Computed values

- Nb₂VPt (P4₂/mmc): r²SCAN nearest neighbours (V–V) 2.53 Å, nearest neighbours (Nb–Nb) 2.54 Å, nearest neighbours (Nb–Pt) 2.83 Å
- C₁₆H₂₄Cl₄CuN₂ (C2): r2SCAN+rVV10 other spins edge below the valence band top 0.39 eV, other spins edge above the conduction band bottom 2.51 eV
- Nb6Mo (C2/m): r²SCAN permittivity at 633 nm (ε1) -3.7, permittivity at 633 nm (ε2) 24
- Ag₆InGa₅ (C2/m): r²SCAN interband ε2 (3 eV) 7.5, interband ε2 (5 eV) 4.3
- Cs₂CaPuCl₆ (Fm3̄m): r2SCAN+rVV10 effective density of valence states at 300 K 2.6e+21 per cm³, distance to the next valence band of its spin 0.00 eV
- Ag₂GeTe₃ (Imm2): r2SCAN+rVV10 elastic constant (C11) 64.4 GPa, elastic constant (C12) 33.1 GPa, elastic constant (C13) 45.0 GPa, elastic constant (C22) 68.1 GPa, elastic constant (C23) 38.3 GPa, elastic constant (C33) 55.6 GPa
- Ba₂Pd₄SnSb₃ (P4̄m2): r²SCAN states at the Fermi level 0.50 per eV per atom
- Sr2Pt2Ga3Sn (Cm): r²SCAN interband ε2 (3 eV) 10, interband ε2 (5 eV) 6.1
- Li₈LuO₆ (R3̄): r²SCAN calculated band gap 0.0 eV
- C₁₄H₆Cl₂CuN₂O₈ (P1̄): r2SCAN+rVV10 bulk modulus 15 GPa
- NaAgGa₂Cl₈ (P3̄): r2SCAN+rVV10 formation energy -1.4 eV per atom
- Ta₄CoP (P4/mcc): r²SCAN unscreened plasma energy of free electrons 2.13 eV, least unscreened plasma energy over polarisations 1.97 eV, sunlight absorbed by an opaque piece 42 %, daylight through a 10 nm film 15 %, mean interband ε2 from 800 to 2500 nm 41